Calculated properties

Crystal & Symmetry & Case & Functional & Remark & Energy barrier to migration with the cell volume changed hydrostatically by -1.5% [eV] & Energy barrier to migration with the cell volume changed hydrostatically by +1.5% [eV] & Lowest migration barrier over all orientations under -2% biaxial strain in the (110) plane [eV] & Lowest migration barrier over all orientations under +2% biaxial strain in the (110) plane [eV] & Migration energy at -1% strain under uniaxial stress along [100], most favorable orientation [eV] & Migration energy at +1% strain under uniaxial stress along [100], most favorable orientation [eV] \\
\hline
Nb & Im-3m & Cr migration by the vacancy mechanism, path: the lowest for long-range travel, on Nb's site, paired with a vacancy of Nb & DFT-PBEsol & this method makes the host too soft in shear; an unconfirmed saddle; this method missed its lab check & 1.324 & 1.225 & 1.237 & 1.217 & 1.281 & 1.266 \\